First-principles data

Al3Li (Pm-3m), Cl on Al's site | RPBE + defect scattering theory (remark: not checked against measurements) | residual resistivity per atomic percent in the dilute limit: 11.9 μΩ cm per at.%
orthorhombic titanium disilicide (TiSi2) (Fddd, #70), native Si interstitial (Si_i), axes labelled so that c > b > a | PBEsol + defect scattering theory (remark: not checked against measurements; a host atom left its site as it relaxed; another form has nearly the same energy) | Δρ0,avg/c in the dilute limit: 8.44 μΩ cm per at.%
tetragonal zirconium trialuminide (Al3Zr) (I4/mmm, #139), missing Zr atom (VZr), Al3Zr-type structure | PBEsol + defect scattering theory (remark: not checked against measurements) | Δρ0,avg/c in the dilute limit: 44.8 μΩ cm per at.%
VSi2 (P6222), Al on V's site | RPBE + defect scattering theory (remark: not checked against measurements; only the initial slope, as a whole at.% may add far less) | Δρ0,avg/c in the dilute limit: 59.3 μΩ cm per at.%